{"compound": "gaseous Mo(C4H6)(CO)2⁺", "system": "doublet, cation of: (butadiene)dicarbonylmolybdenum", "method": "B2GP-PLYP-D3(BJ)//ωB97X-D3(BJ)", "remark": "a ground state's spin is unsure", "electronic energy of the quartet relative to the doublet [eV]": 0.34}
{"compound": "HfSiO4", "space_group": "I41/amd", "system": "N on O's site, charge 0, spin 1/2, about Cs symmetry, nucleus: O with 1 Si at 1.62 Å and 2 Hf at 2.11 to 2.26 Å, 2.81 Å from the atom with the most spin, mean of 2 alike", "method": "DFT-HSE06", "remark": "the sign means little, as η is near 1", "eQV_zz/h at the ¹⁷O nucleus [MHz]": 2.71, "quadrupolar asymmetry parameter ηQ": 0.99}
{"compound": "amorphous InGaZnO4 of low density (5.24 g/cm³)", "system": "O atom (bonded to 1 In, 1 Ga and 2 Zn at 1.87 to 2.24 Å), defect-free, quenched sample 8", "method": "DFT-r2SCAN", "remark": "such values missed their lab check; a learned potential made the glass", "nuclear quadrupole coupling constant C_Q of ¹⁷O [MHz]": -2.53, "ηQ": 0.23}
{"compound": "bare Ru(0001) surface", "system": "(1,3-cyclohexadiene)(p-cymene)ruthenium adsorbed on a full inhibitor layer of (dimethylamino)trimethylsilane (bound by SiMe3(NMe2) → SiC5H14N* + ½ H2; 1.9 per nm²), less one molecule per cell,, surface cell area 1.57 nm²", "method": "transition-state theory on r²SCAN+rVV10", "remark": "not checked against measurements; with estimated vibrations", "Arrhenius E_des for intact molecular desorption at 250 °C [eV]": 2.33, "log10 of the prefactor of molecular desorption in s⁻¹ at 250 °C": 19.7, "common logarithm of k_des in s⁻¹ for the molecularly adsorbed species leaving intact at 150 °C": -8.1, "common logarithm of k_des in s⁻¹ for the molecularly adsorbed species leaving intact at 250 °C": -2.7, "common logarithm of k_des in s⁻¹ for the molecularly adsorbed species leaving intact at 350 °C": 0.9}
{"compound": "wurtzite GaN with Be on 8.33% of the cation sites and Ge on 8.33% of the cation sites", "system": "stress-free, one quasi-random Ga40Be4Ge4N48 cell", "method": "DFT (LDA)", "remark": "the same calculation in r2SCAN+rVV10 missed its lab check", "ε∞ perpendicular to c": 5.64, "εzz^∞ (z ∥ c)": 5.85}
{"compound": "isolated slab with 8 metal-atom layers built from bulk ferroelectric Pca21 ZrO2 in the (011) orientation", "system": "polar along c, added NH2⁻/H⁺ ion pairs at 1 per 38 Å² cell, anion on the positive face and cation on the negative", "method": "r²SCAN on r²SCAN+rVV10 geometries", "remark": "not checked against measurements", "surface energy σ (mean of both faces, relative to the crystal and free NH3 at 0 K) [J m-2]": 1.27, "energy above the monoclinic bulk (space group P21/c), with NH3 referenced to the free molecule at 0 K [meV per cation]": 426.3, "E_rel of the parent crystal (reference: bulk monoclinic P21/c) [meV per cation]": 50.0}
{"compound": "hydroxylated anatase TiO2(001), with 4.7 terminal OH per nm²", "system": "C atom (in C4H12N, which has no bond to the surface; bonded to 3 H and C) of reacted BuNH2 (turned into C4H12N (with H from the slab, with no bond to the surface)), coverage 0.78 per nm²", "method": "HSE06 ΔSCF on r²SCAN+rVV10 geometries", "remark": "not checked against measurements; the real surface's full reconstruction is left out; other products may be lower", "core-level C 1s binding-energy shift (relative to C bonded to 3 H and C in gaseous BuNH2) [eV]": -0.16}
{"compound": "wurtzite-type AlN with magnesium substituted on 12.5% and titanium on 12.5% of the cation sites", "system": "zero pressure, one Al36Mg6Ti6N48 SQS", "method": "r²SCAN+rVV10", "average Born effective charge of N perpendicular to the c axis [e]": -2.61, "mean Z*zz of N (z ∥ c) [e]": -2.80}
{"compound": "Ta substituting for Cu at the (101)[010] symmetric tilt grain boundary in θ-CuAl2", "system": "one solute atom per 0.92 nm²", "method": "RPBE", "remark": "not checked against measurements; a lower structure of the clean boundary exists; the solute relaxes over 1 Å off that site", "solute binding energy at the most stable site relative to a substitutional site in bulk CuAl2, negative if bound [eV]": -0.41}
{"compound": "Al + W system (two neutral atoms in free space)", "system": "lowest-energy spin-unrestricted solution found", "method": "scalar-relativistic MP2", "remark": "unlike r2SCAN's", "number of spin-up minus spin-down electrons with the atoms 0.6 Å apart": 3, "number of spin-up minus spin-down electrons with the atoms 0.7 Å apart": 3, "number of spin-up minus spin-down electrons with the atoms 0.8 Å apart": 3, "number of spin-up minus spin-down electrons with the atoms 1.1 Å apart": 1, "number of spin-up minus spin-down electrons with the atoms 1.8 Å apart": 5}
{"compound": "CrB-type yttrium monosilicide", "method": "TASK", "remark": "not checked against measurements", "areal ballistic conductance for transport normal to the (111) plane [×10¹⁵ S/m²]": 0.508, "ballistic conductance per area, mean over all planes [×10¹⁵ S/m²]": 0.412}
{"compound": "bare TiN(100) versus amorphous SiO2 with 4.1 OH per nm²", "system": "initial uptake of WF6 after the inhibitor acetylacetone (enol) (100 Pa; a full layer wherever it stays), precursor at 10 Pa", "method": "transition-state theory on r²SCAN+rVV10 (no better than guessing on published processes)", "remark": "this method missed its lab check on sticking probabilities; first steps on ideal surfaces, not a film's selectivity; one patch of a glass that a learned potential made; the slab has a lower form; this approach missed its lab check on selectivity; uptake on TiN(100) may be too high", "base-10 logarithm of the TiN(100)-to-SiO2 uptake rate ratio at 250 °C": -7.6}
{"compound": "first transition state in the aqueous cleavage of the Si-O bond of Si(OSiH3)2(OH)-OSiH3 (a cluster model of SiO2) by water (helped by acetic acid)", "system": "3 further explicit waters, etchant at 1 mol/L, associative path; at this point: Si-O forms", "method": "B3LYP-D4/C-PCM", "distance between the central Si and the leaving O [Å]": 1.707, "magnitude of the imaginary vibrational frequency [cm⁻¹]": 95, "incipient Si–O bond length [Å]": 2.248, "forming bond–leaving group bond angle [°]": 180}
{"compound": "gas-phase oxidative addition CuCp + Si2H6 → Cu(SiH3)2Cp", "method": "r²SCAN-D4//ωB97X-D3(BJ)", "remark": "the same calculation in ωB97M-V missed its lab check on activation energies", "ΔH‡ (298 K, singlet path, vs. separated reactants) [kJ mol⁻¹]": -131.3}
{"compound": "bare (001) surface of the monoclinic polymorph of WO3", "system": "ordered monolayer of the phosphonic acid C10H6F17O3P (R-PO(OH)2 → RPO3H* + H*, R = 1H,1H,2H,2H-perfluorodecyl, H* on a surface anion), grafting density 3.69 molecules/nm², 2 per simulation cell", "method": "r²SCAN+rVV10 on rev-vdW-DF2 geometries", "remark": "this kind of calculation missed its lab check; such changes were mostly too negative; protons moved, so the layer isn't quite the equation's product", "coating-induced work function change Δφ from the vacuum level shift under flat-band conditions [eV]": -0.15}
{"compound": "bond-breaking step CH3CH2OH* → CH2CH2OH* + H* on fluorine-precovered iridium (111), 11.6 F nm⁻²", "system": "supercell area of 1.03 nm²", "method": "harmonic transition-state theory on r²SCAN+rVV10//rev-vdW-DF2", "remark": "the same calculation in rev-vdW-DF2 missed its lab check on clean surfaces' barriers", "log10(kf/s⁻¹) at 200 °C": 8.6, "log10(kf/s⁻¹) at 300 °C": 9.3, "log10(kf/s⁻¹) at 400 °C": 9.7, "log10 of the site-normalized backward rate constant in s⁻¹ at unit coverages, 300 °C": 7.6}
{"compound": "gas-phase dissociative ionization e⁻ + ZnMe(NHMe) → ZnMe⁺ + NHMe + 2 e⁻", "method": "PBE0-D3(BJ)//ωB97X-D3(BJ)", "remark": "not checked against measurements", "thermodynamic energy threshold E_thr at 0 K [eV]": 10.39}
{"compound": "wurtzite ZnO, 180° domain wall, (11-20) wall plane", "system": "armchair domain wall between opposite polarities, +2% biaxial strain transverse to the polar axis", "method": "HSE06 on r²SCAN+rVV10 geometries", "remark": "not checked against measurements", "domain wall energy density [mJ/m²]": 147.4, "domain-wall sideways-motion barrier per unit area (entire wall advancing one step) [mJ/m²]": 101.1}
{"compound": "aqueous-phase Si–O bond scission in the SiO2 model cluster Si(OSiH3)(OH)2-OSiH3 by H2O with the assistance of ethylenediamine (EDA)", "system": "associative attack at 1 molar etchant, with 3 more water molecules included explicitly", "method": "PBE0-D3(BJ)/SMD//B3LYP-D4", "remark": "this method missed its lab check; the change with temperature is unreliable", "log10 k (Eyring, per bond, k in s⁻¹, 80 °C, 1 M etchant)": 3.3}
{"compound": "magnesium-doped HfO2 in the polar Pca2_1 phase, Mg on 3.12% of cation sites with compensating V_O on 1.56% of O sites", "system": "(111) film under +3% biaxial strain, one quasirandom Hf31MgO63 supercell, lowest of the unconstrained polarization-reversal paths found, 32 f.u. reversed", "method": "r²SCAN+rVV10", "VTS per cation [Å^3]": 33.80, "calculated energy band gap (at the transition state) [eV]": 4.61}
{"compound": "3C-carborundum", "space_group": "F-43m", "system": "Sn_C defect, uncharged", "method": "HSE06 (partly with r²SCAN force constants) + T-matrix", "remark": "not checked against measurements", "phonon frequency at the scattering resonance [THz]": 3.9}
{"compound": "t-hafnium(IV) oxide", "system": "Fe_i defect", "method": "DFT-HSE06", "nearest-neighbour Fe–O distance, charge state +6 [Å]": 1.76, "nearest-neighbour Fe–O distance, charge state +3 [Å]": 1.86, "nearest-neighbour Fe–O distance, charge state +2 [Å]": 1.97, "nearest-neighbour Fe–O distance, charge state +1 [Å]": 2.11, "nearest-neighbour Fe–O distance, charge state 0 [Å]": 2.10}
{"compound": "W on Ga's site near the interface of amorphous HfO2 on amorphous InGaZnO4", "system": "2.8 Å into the amorphous InGaZnO4 from interface 1", "method": "DFT-HSE06", "remark": "one site in one model; shallow levels aren't counted", "charge state stable throughout the band gap of amorphous InGaZnO4 [e]": 3}
{"compound": "Ru(NH3)(H2O)5²⁺ (aq)", "system": "octahedral, S = 0", "method": "B3LYP-D4/C-PCM with no outer waters", "highest ν_harm [cm⁻¹]": 3811}